Simulation summary

Crystal, Space group, Method, net magnetization [μ_B/atom]
LiRhAs, "Pnma, no. 62", r2SCAN meta-GGA, 0.0
Sr2CdN2, "I4/mmm, no. 139", r2SCAN meta-GGA, 0.0
La2YO4F, "R-3m, no. 166", HSE06 hybrid DFT, 0.0
Cs3Fe5O12, Pm, r2SCAN+U, 0.0
CsAgCl2, I4/mcm, r2SCAN meta-GGA, 0.0
Cs3AlH4I2, "P4/nbm, no. 125", r2SCAN meta-GGA, 0.0
Sr3Al2Sn2, "Immm, no. 71", DFT (PBE), 0.0
Sc2CF2 MXene, -, DFT (PBE), 0.0
NaLuHg2F6, "Cmcm, no. 63", r2SCAN meta-GGA, 0.0
LiAcSiO4, I-4, HSE06 hybrid DFT, 0.0
Ta3WTe2, Pmma, r2SCAN+rVV10, 0.0
Co5Pd, "P4/mmm, no. 123", r2SCAN meta-GGA, 1.7
TlAgZr2Se5, "P21/m, no. 11", r2SCAN+rVV10, 0.0
SrAl2Te4, "I422, no. 97", DFT (PBE), 0.0
ScTiPt2In, P42/mnm, r2SCAN meta-GGA, 0.0
CsBa3SnCl3, "Pm-3m, no. 221", HSEsol, 0.0